With PET-OMat-S (machine-learned potential), we obtain for BaSO4 (I41/amd) a modulus of rigidity (Hill average) of 29.47 GPa, a Young's modulus (Voigt–Reuss–Hill average) of 74.30 GPa, a C11 of 88.64 GPa, a C12 of 8.82 GPa, a C13 of 36.50 GPa and a C33 of 161.7 GPa. In the lab, BaSO4 (barite, Pnma) shows a shear modulus of 22.8 GPa and a Young's modulus of 57.8 GPa (polycrystal, natural massive barite).
With MACE-MPA-0 (machine-learned potential), we obtain for HgMn3STe3 (No. 5) a modulus of rigidity (Hill average) of 11.44 GPa, a Young's modulus (Voigt–Reuss–Hill average) of 31.20 GPa, an isotropic Poisson ratio (VRH) of 0.364, a longitudinal acoustic velocity (polycrystalline average) of 3.216 km/s, a transverse sound velocity v_t of the polycrystalline aggregate of 1.487 km/s and a θ_D from elastic constants of 158.2 K.
Calculations on Li5Pd (P-62m) with PET-MAD-S 1.6 (machine-learned potential) yield a modulus of rigidity (Hill average) of 12.50 GPa, a Young's modulus (Voigt–Reuss–Hill average) of 32.86 GPa, a C11 of 43.01 GPa, a C12 of 24.00 GPa, a C13 of 17.32 GPa and a C33 of 62.75 GPa.
Calculations on MgPb2SnTe3S (Pm) with PBEsol yield a modulus of rigidity (Hill average) of 20.27 GPa, a Young's modulus (Voigt–Reuss–Hill average) of 51.68 GPa, a highest zone-center phonon frequency of the computed cell of 237.6 cm⁻¹, an isotropic Poisson ratio (VRH) of 0.275, a longitudinal acoustic velocity (polycrystalline average) of 3.096 km/s and a transverse sound velocity v_t of the polycrystalline aggregate of 1.726 km/s.
With PBEsol, we obtain for CuHg2GaTe3S (No. 8) a modulus of rigidity (Hill average) of 19.15 GPa, a Young's modulus (Voigt–Reuss–Hill average) of 51.18 GPa, a highest zone-center phonon frequency of the computed cell of 286.8 cm⁻¹, an energy relative to the composition-weighted average of CuHg2GaTe4 and CuHg2GaS4 in their I-42m forms of 17.72 meV atom⁻¹, an isotropic Poisson ratio (VRH) of 0.336 and a longitudinal acoustic velocity (polycrystalline average) of 3.322 km/s.
Calculations on MgNi2O3 (No. 12) with PBEsol yield a modulus of rigidity (Hill average) of 95.42 GPa, a Young's modulus (Voigt–Reuss–Hill average) of 246.6 GPa, a largest atomic spin magnetic moment of 1.367 μ_B, an isotropic Poisson ratio (VRH) of 0.292, a longitudinal acoustic velocity (polycrystalline average) of 7.435 km/s and a transverse sound velocity v_t of the polycrystalline aggregate of 4.029 km/s.
Calculations on Ti3Ru2Zn (P4/mmm) with PBEsol yield a modulus of rigidity (Hill average) of 92.46 GPa, a Young's modulus (Voigt–Reuss–Hill average) of 238.0 GPa, a C11 of 343.2 GPa, a C12 of 114.6 GPa, a C13 of 133.3 GPa and a C33 of 245.0 GPa.
Calculations on Ta4NbN5 (No. 187) with SevenNet-l3i5 (machine-learned potential) yield a modulus of rigidity (Hill average) of 195.1 GPa, a Young's modulus (Voigt–Reuss–Hill average) of 489.2 GPa, a C11 of 559.0 GPa, a C12 of 234.6 GPa, a C13 of 150.3 GPa and a C33 of 810.5 GPa.